{"formula": "CsAu5Se3", "sg": "Ibam", "xc": "PBE", "calculated energy gap [eV]": 1.9}
{"formula": "CsRb2YF6", "sg": "P-31c", "xc": "HSE06", "calculated Eg^dir [eV]": 8.00}
{"formula": "Ni3P4", "sg": "C2/m", "xc": "PBE", "density [g/cm³]": 5.45, "energy above the lowest-energy combination of other phases [meV/atom]": 87, "cohesion energy [eV atom⁻¹]": 4.39, "density of states at the Fermi level [per eV per atom]": 0.35}
{"formula": "Sc2Pt5In4", "sg": "P-3m1", "xc": "r2SCAN", "cell volume per atom [A^3/atom]": 19}
{"formula": "Ba2CrO3", "sg": "Immm", "xc": "r2SCAN+U", "density [g/cm³]": 5.97, "energy above the lowest-energy combination of other phases [meV/atom]": 4}
{"formula": "IrSn2", "sg": "Fm-3m", "xc": "PBE", "B0 [GPa]": 112}
{"formula": "C7Cl5F3", "sg": "Cm", "xc": "r2SCAN+rVV10", "formation enthalpy [eV atom⁻¹]": -0.5}
{"formula": "EuAlSiN3", "sg": "P21", "xc": "r2SCAN", "maximum magnetic moment on an individual atom [μ_B]": 6.75, "magnetization [T]": 1.12, "energy of the lowest non-ferromagnetic order relative to the ferromagnetic state [meV per magnetic atom]": 4}
{"formula": "Ta2RhIrSn2", "sg": "Pmmn", "xc": "r2SCAN+rVV10", "calculated energy gap [eV]": 0.0}
{"formula": "LiBePO4", "sg": "I-4", "xc": "HSE06", "formation enthalpy [eV atom⁻¹]": -2.6}
{"formula": "Hg2O", "sg": "P-1", "xc": "r2SCAN+rVV10", "modulus of rigidity [GPa]": 10, "Young's modulus E [GPa]": 27}
{"formula": "NbNBr", "sg": "Pmmn", "xc": "r2SCAN+D3", "cell volume per atom [A^3/atom]": 19}
{"formula": "YCuSe2", "sg": "P2/m", "xc": "HSE06", "formation enthalpy [eV atom⁻¹]": -1.5}
{"formula": "NaOCN", "sg": "P212121", "xc": "PBE", "net magnetic moment μ [μ_B/atom]": 0.0}
{"formula": "Cs2Fe(SO4)2", "sg": "C2/m", "xc": "r2SCAN", "density [g/cm³]": 3.66, "energy above the lowest-energy combination of other phases [meV/atom]": 68, "cohesion energy [eV atom⁻¹]": 4.41}
{"formula": "CsSbBr6", "sg": "R-3m", "xc": "r2SCAN+rVV10", "density [g/cm³]": 4.36, "energy above the lowest-energy combination of other phases [meV/atom]": 36, "cohesion energy [eV atom⁻¹]": 2.46}